Formula & Case & Functional & Remark & Result \\
\hline
unbroken Al-O bond near the interface between amorphous Al$_{2}$O$_{3}$ and SnO(001) & 0.4 Å into the amorphous Al2O3 from interface 1, total charge 0, reaction: Al-O + HF → Al-F + H-O & HSE06+D3(BJ) & one path at one site in one model; the bonds that change differ from those named; an end point may not be fully relaxed; may include a change elsewhere in the stack; the path dips below its start; not checked against measurements & energy of the initial state relative to the neutral site alone and HF in the gas 0.03 eV \\
vacant O site near the boundary between HfO$_{2}$/SiO$_{2}$ and a Si$_{0.75}$Ge$_{0.25}$(001) layer constrained to the in-plane Si lattice constant & 1.2 Å into the amorphous SiO2 from interface 1, the upper (001) face of Si0.75Ge0.25 against SiO2, total charge 0, reaction: Si-Si + HF → Si-F + H-Si & HSE06 & one path at one site in one model; may include a change elsewhere in the stack; not checked against measurements & energy of the initial state relative to the neutral site alone and HF in the gas -0.14 eV; energy of the transition state relative to the neutral site alone and HF in the gas 0.83 eV; energy of the final state relative to the neutral site alone and HF in the gas -2.54 eV \\
regular silicon–oxygen bond near the interface of amorphous SiO$_{2}$ on β-Ga$_{2}$O$_{3}$($\bar{2}$01) & 1.7 Å into the amorphous SiO2 from interface 1, total charge 0, reaction: Si-O + HF → Si-F + H-O & r2SCAN & one path at one site in one model; the bonds that change differ from those named; an end point may not be fully relaxed; the reactants have a lower arrangement; not checked against measurements & energy of the initial state relative to the neutral site alone and HF in the gas -0.10 eV \\
normal Si-Si bond close to the SiO$_{2}$/Si$_{0.5}$Ge$_{0.5}$(001) interface, with the Si$_{0.5}$Ge$_{0.5}$ relaxed & 0.7 Å into the Si0.5Ge0.5 from interface 2, total charge 0, reaction: Si-Si + HF → Si-F + H-Si & r2SCAN & one path at one site in one model; not checked against measurements & energy of the initial state relative to the neutral site alone and HF in the gas -0.03 eV; energy of the transition state relative to the neutral site alone and HF in the gas 1.47 eV; energy of the final state relative to the neutral site alone and HF in the gas -0.24 eV \\
an O vacancy near the interface of GeO2 on Ge(001) & 5.1 Å into the amorphous GeO2 from interface 2, total charge 0, reaction: Ge-Ge + HF → Ge-F + H-Ge & HISS & one path at one site in one model; may include a change elsewhere in the stack; not checked against measurements & energy of the initial state relative to the neutral site alone and HF in the gas -0.38 eV; energy of the transition state relative to the neutral site alone and HF in the gas 0.78 eV; energy of the final state relative to the neutral site alone and HF in the gas -1.56 eV \\
oxygen vacancy near the Si$_{4}$O$_{5}$N$_{2}$/Si(001) interface & 1.9 Å into the amorphous Si4O5N2 from interface 1, total charge 0, reaction: Si-Si + HF → Si-F + H-Si & HISS & one path at one site in one model; not checked against measurements & energy of the initial state relative to the neutral site alone and HF in the gas 0.48 eV; energy of the transition state relative to the neutral site alone and HF in the gas 1.28 eV; energy of the final state relative to the neutral site alone and HF in the gas -1.17 eV \\